With HISS, we obtain for an O vacancy with 2 N in place of 2 O beside it near the interface of amorphous HfO2 on amorphous In2O3 (1.3 Å into the amorphous In2O3 from interface 1) (remark: one site in one model; the glass itself may hold the carrier; the same calculation in HSE06 missed its lab check) a (+2/0) charge transition level above the a-In$_{2}$O$_{3}$ VBM of 2.74 eV.